{"formula": "TiNbCo2Cu", "sg": "Pmc21, no. 26", "xc": "PET-OMat-S (machine-learned potential)", "elastic Debye temperature [K]": 365.7}
{"formula": "La3MnInS7", "sg": "P63, no. 173", "xc": "DFT (r2SCAN)", "remark": "not the ground state", "elastic Debye temperature [K]": 282.0}
{"formula": "Hf8AlGa3N4", "sg": "R-3m, no. 166", "xc": "PET-OMat-S (machine-learned potential)", "elastic Debye temperature [K]": 343.5}
{"formula": "Fe6AlGaSi4", "sg": "P6/mmm, no. 191", "xc": "DFT (PBEsol)", "elastic Debye temperature [K]": 598.7}
{"formula": "Ba2HfSe4", "sg": "I4/mmm", "xc": "DFT (PBEsol)", "elastic Debye temperature [K]": 219.7}
{"formula": "Cu2Ga4P2SeS3", "sg": "C2", "xc": "hybrid DFT (HSE06)", "elastic Debye temperature [K]": 370.8}
{"formula": "Zr4AlIn", "sg": "Amm2, no. 38", "xc": "MACE-MPA-0 (machine-learned potential)", "elastic Debye temperature [K]": 330.1}
{"formula": "MgHgZn2Te4", "sg": "P3m1", "xc": "DFT (PBEsol)", "elastic Debye temperature [K]": 178.9}
{"formula": "Hg5Se2Te3", "sg": "Imm2, no. 44", "xc": "Stillinger-Weber (force field)", "elastic Debye temperature [K]": 147.7}
{"formula": "TaNb5Ru6", "sg": "Immm", "xc": "DFT (PBEsol)", "elastic Debye temperature [K]": 379.4}
{"formula": "Pb2Sn2S2TeSe", "sg": "C2/m, no. 12", "xc": "PET-OMat-S (machine-learned potential)", "elastic Debye temperature [K]": 180.3}
{"formula": "Pd2Au4In5Sn3", "sg": "P1, no. 1", "xc": "PET-OMAD-S (machine-learned potential)", "elastic Debye temperature [K]": 140.2}
{"formula": "Y2Cu4Al3Ga", "sg": "Amm2, no. 38", "xc": "PET-OMAD-S (machine-learned potential)", "elastic Debye temperature [K]": 241.7}
{"formula": "Ti5Ru6Al", "sg": "Immm, no. 71", "xc": "DFT (PBEsol)", "elastic Debye temperature [K]": 502.9}
{"formula": "CuAgB2Se4", "sg": "I-4, no. 82", "xc": "MACE-MPA-0 (machine-learned potential)", "elastic Debye temperature [K]": 265.3}
{"formula": "VPdAu", "sg": "I4mm, no. 107", "xc": "DFT (r2SCAN)", "elastic Debye temperature [K]": 301.5}
{"formula": "BaRhZn2", "sg": "R3m", "xc": "DFT (PBEsol)", "elastic Debye temperature [K]": 200.8}
{"formula": "Cu3AsTe4", "sg": "Pmn21, no. 31", "xc": "DFT (PBEsol)", "elastic Debye temperature [K]": 198.9}
{"formula": "Ti6Co2NiPd3", "sg": "Cmmm", "xc": "DFT (r2SCAN)", "elastic Debye temperature [K]": 345.2}
{"formula": "FrRbK2BrCl3", "sg": "Pm, no. 6", "xc": "DFT (r2SCAN)", "elastic Debye temperature [K]": 156.0}
{"formula": "BiSnO2Br", "sg": "Fmm2, no. 42", "xc": "MACE-MPA-0 (machine-learned potential)", "elastic Debye temperature [K]": 207.2}
{"formula": "V4CoOs3", "sg": "Im-3m", "xc": "DFT (PBEsol)", "elastic Debye temperature [K]": 413.1, "highest zone-centre vibration of the computed cell [cm⁻¹]": 290.3}
{"formula": "zirconium orthogermanate (ZrGeO4)", "sg": "P4/nbm, no. 125", "xc": "HISS", "elastic Debye temperature [K]": 634.1}
{"formula": "Sc3NiZn2", "sg": "P2/m, no. 10", "xc": "DFT (r2SCAN)", "elastic Debye temperature [K]": 383.9}
{"formula": "BeCd4Se4S", "sg": "I-4, no. 82", "xc": "PET-OMAD-S+D3(BJ) (machine-learned potential)", "elastic Debye temperature [K]": 216.7}
{"formula": "BaSrAu2Sn2", "sg": "Imm2, no. 44", "xc": "PET-MAD-S 1.6 (machine-learned potential)", "elastic Debye temperature [K]": 180.0}
{"formula": "BaAlNbO5", "sg": "C2/c", "xc": "SevenNet-0 (machine-learned potential)", "elastic Debye temperature [K]": 446.5}
{"formula": "Ac2S2Te", "sg": "P-3m1, no. 164", "xc": "DFT (PBEsol)", "elastic Debye temperature [K]": 196.0}
{"formula": "Y3FeAg", "sg": "P21/m, no. 11", "xc": "DFT (PBEsol)", "elastic Debye temperature [K]": 192.4}
{"formula": "K2HfHF5", "sg": "Amm2, no. 38", "xc": "SevenNet-l3i5 (machine-learned potential)", "elastic Debye temperature [K]": 305.6}
{"formula": "Cs2HgTe2", "sg": "Ibam, no. 72", "xc": "MACE-MPA-0+D3(BJ) (machine-learned potential)", "elastic Debye temperature [K]": 105.6}
{"formula": "RuFeRhGa", "sg": "F-43m, no. 216", "xc": "DFT (r2SCAN)", "elastic Debye temperature [K]": 462.2}